Formula & Case & Functional & Remark & Result \\
\hline
gas-phase dissociative electron attachment e⁻ + TeH(iPr) → TeH + iPr⁻ & - & B2GP-PLYP-D3(BJ)//ωB97X-D3(BJ) & not checked against measurements & reaction threshold energy from thermochemistry at 0 K 2.37 eV \\
wurtzite ZnO & As-for-O substitution, charge q = 0, spin moment 1 μ$_{B}$, n$_{def}$ = 1×10²⁰ cm⁻³, orientationally averaged & r2SCAN + T-matrix and Boltzmann transport & this method missed its lab check; leaves out scattering by the defect's spin or reorientation & LTC at 300 K with the defect modelled solely by its mass difference ΔM 42.3 W/(m·K); LTC at 300 K with the defect modelled solely by changes in interatomic force constants 26.1 W/(m·K) \\
a-InGaZnO (In:Ga:Zn = 4:1:1) & O atom (neighbours In at 2.00 Å (which has 5 O), In at 2.06 Å (6 O), In at 2.19 Å (5 O)), defect-free quenched configuration #3, spectral broadening 1 eV, measured ZnO peak used as the energy calibration standard & LAK with a full core hole on r2SCAN geometries & not checked against measurements; a learned potential made the glass & O K-edge XANES peak height (absolute cross section, peak 1 of 5) 0.88 Mb; O K-edge XAS intensity at the top of peak 2 of 5 (as a cross section) 0.63 Mb; photoabsorption cross-section σ at the 3rd of 5 O K-edge peaks 0.60 Mb; O K-edge absorption cross section at the 4th of 5 peaks 0.55 Mb; O K-edge absorption cross section at the 5th of 5 peaks 0.38 Mb \\
O at the coincidence boundary between Cu (111) and hexagonal wurtzite AlN (000$\bar{1}$) terminated by N & most favorable segregation site, 1 solute per 0.72 nm², supercell with 13:9 surface cells, rotation angle 13.9°, in-plane strains in AlN of -2.2% and -2.2% & r²SCAN & an idealized interface, with no sites tried inside the AlN; a lower, rearranged form isn't counted & distance from the O solute to the nearest Cu atom 1.95 Å; Bader charge of the O solute -1.08 e; O solute Voronoi volume 10.3 Å^3 \\